MnIrCoAl(110) (No. 216), 8.3 Å thick film by PBEsol+DMFT -> largest lasting moment of a d shell in the paramagnet 3.719 μB, largest instantaneous moment of a d shell 3.857 μB
CrPt6Sb (P4/mmm), neutral Pt vacancy (next to 8 Pt and 4 Sb), 32-atom cell, from the pure elements by r²SCAN+rVV10 -> formation energy 0.16 eV
Ba<sub>3</sub>Hf<sub>2</sub>MnO<sub>9</sub> (No. 164) by DFT (PBEsol) -> hole mass (harmonic mean over directions) 2.483 m_e, largest spin moment on one atom 2.668 μB, magnetocrystalline anisotropy (positive for an easy axis) 0.001 meV/atom, magnetocrystalline anisotropy per volume (positive for an easy axis) 0.010 MJ/m³, orbital moment of the most magnetic element -0.029 μB
In<sub>2</sub>Ga<sub>2</sub>Se<sub>3</sub>Te, neutral Se vacancy (site 2 of 3) in a sheet, calculated in a cell of 32 atoms by r2SCAN meta-GGA -> height between the outermost atoms 5.405 Å, mean outward shift of the defect site's first shell of neighbours -0.301 Å, largest shift of a host atom 0.448 Å
PtCuGa<sub>4</sub>(101) (No. 123), 10.1 Å thick film by r2SCAN meta-GGA -> work function 4.30 eV
HfSn<sub>2</sub>S<sub>3</sub>Se<sub>3</sub>, Pb-for-Sn substitution (next to 4 S and 2 Se) in a sheet, Pb doping level: 25% by HSE06 hybrid DFT -> ionization energy 6.65 eV
vanadium aluminum carbide MAX phase, Pd-for-Al substitution, sublattice concentration 1/8 by r²SCAN+rVV10 (remark: doubtful: it includes the strain energy of another functional's geometry) -> substitution energy 0.39 eV
Ag5Al4 (I4/mmm), (100) surface, 8.7 Å film by HISS (remark: doubtful) -> work function 4.25 eV
Nb<sub>4</sub>Ru<sub>5</sub>Zn(110) (No. 123), 8.9 Å thick film by HSE06 hybrid DFT (remark: doubtful: it includes the strain energy of another functional's geometry) -> surface energy 2.14 J/m2
InAlO3, (100) film, about 10 Å thick (on the ordered crystal's own axes), with Se for the outermost O by DFT-LDA -> ionization energy 5.86 eV
KAg<sub>2</sub>VO<sub>4</sub>(100) (No. 121), 14.5 Å thick film by DFT-LDA -> ionization energy 5.68 eV
MgCdS<sub>2</sub>(100) (No. 33), 10.6 Å thick film by DFT (PBEsol) -> ionization energy 6.23 eV
NiAl<sub>5</sub> (No. 164) by r2SCAN meta-GGA -> density of states within about 0.2 eV of the Fermi level 0.372 states/eV per atom
CoNi<sub>3</sub>(100) (No. 44), 6.1 Å thick film by MEAM (force field) -> surface energy 1.99 J/m2
SrAu2P (I-4m2), Te substituting for P, 1 in 9 by r²SCAN+D3(BJ) -> density of states within about 0.4 eV of the Fermi level 0.324 states/eV per atom
ThP<sub>2</sub>S<sub>6</sub> (No. 84) by HSE06 hybrid DFT -> calculated widest gap near the Fermi level 3.499 eV, calculated gap between filled and empty levels 3.499 eV
Ta<sub>6</sub>Ga<sub>5</sub> (No. 194), Al-for-Ga substitution (next to 8 Ta), sublattice concentration 1/20 by r2SCAN meta-GGA -> density of states within about 0.4 eV of the Fermi level 0.388 states/eV per atom
WVO<sub>4</sub>(110) (No. 109), 4.7 Å thick film by r2SCAN meta-GGA -> ionization energy 5.45 eV
Mg8Au3Bi2 (Cmmm), (010) surface, 7.3 Å film by HSE12s -> density of states within about 0.2 eV of the Fermi level 0.416 states/eV per atom
CdZn<sub>4</sub>Te<sub>5</sub>(100) (No. 82), 4.9 Å thick film by HISS+SOC -> electron affinity 3.21 eV
Pd<sub>4</sub>Ag<sub>5</sub> (No. 12), Cu-for-Pd substitution (next to 8 Ag and 4 Pd), sublattice concentration 1/16 by SG4 (remark: doubtful: it includes the strain energy of another functional's geometry) -> substitution energy 0.09 eV
Ba<sub>3</sub>Zn<sub>4</sub>Ga<sub>2</sub> (No. 12) by r²SCAN+D3(BJ)+SOC -> density of states within about 0.4 eV of the Fermi level 0.795 states/eV per atom
ZrNi2Si2 (P4/nmm), (100) surface, 7.6 Å film by HSE06 hybrid DFT -> density of states within about 0.2 eV of the Fermi level 0.332 states/eV per atom
Sr2Zn4GaSn3 (P-4m2), Sb substituting for Sn (4-fold site), 1 in 12 by HSE12 -> density of states within about 0.4 eV of the Fermi level 0.178 states/eV per atom